Simulation summary

Q: What does r2SCAN+rVV10 give for a C atom (bonded to 2 C and F; one of 2 alike) of intact adsorbed hexafluorobutadiene on bare anatase TiO2(101) (coverage 0.86 per nm²) (remark: at best metastable, as a reacted form is lower)?
A: The shortest C–C bond length is 1.33 Å, the maximum C–C bond length is 1.43 Å, the C–F bond length is 1.38 Å and the height z (z = 0 at the top heavy atom of the adsorbate-free surface) is 2.1 Å.

Q: What does DD-PBE0 on r2SCAN+rVV10 geometries give for rutile TiO2 with 1 La for Ti and 1 P for Ti in 16 formula units (lowest arrangement found, stress-free, space group P1) (remark: not checked against measurements; the rutile cell is partly reconstructed; the rutile cell can't hold a distortion that may lower it)?
A: The computed band gap E_g is 3.55 eV.

Task: estimate the r2SCAN result for Sr-W co-doped Pbcn HfO2 (6.25 cat.% Sr, 6.25 cat.% W) (relaxed lattice parameters and positions (zero stress), one Hf28Sr2W2O64 SQS, no configurational averaging) (remark: not checked against measurements).
Answer: energy relative to the polar o-phase (Pca2_1) -4.2 meV per formula unit

Q: What does r2SCAN with semicore states give for an In atom (bonded to 4 O at 2.01 to 2.17 Å) in amorphous indium gallium zinc oxide with an atomic ratio of In:Ga:Zn = 1:1:4 (defect-free, melt-quenched sample 6) (remark: such values missed their lab check, which had only other elements; a learned potential made the glass)?
A: The QCC C_Q for In-115 is 317 MHz.